{"formula": "tetragonal EuV2PoO8", "sg": "I-4m2, #119", "xc": "r²SCAN", "density-of-states mass of conduction electrons [m_0]": 5.6, "effective density of states in the conduction band at 300 K [cm^-3]": 3.3e+20, "splitting between the lowest CB and the next like-spin CB [eV]": 0.30, "energy separation to the opposite-spin conduction band minimum [eV]": 0.24, "hole density-of-states effective mass [m_0]": 27, "effective density of states at the valence band edge at 300 K [cm^-3]": 3.5e+21}
{"formula": "SmDyNBrCl2", "sg": "C2/m", "xc": "r²SCAN+rVV10", "density-of-states mass of conduction electrons [m_0]": 1.6, "effective density of states in the conduction band at 300 K [cm^-3]": 5.3e+19, "energy of the next conduction band above the lowest one [eV]": 1.42, "hole effective mass m_p* [m_0]": 2.2, "hole density-of-states effective mass [m_0]": 7.4, "effective density of states at the valence band edge at 300 K [cm^-3]": 5.1e+20}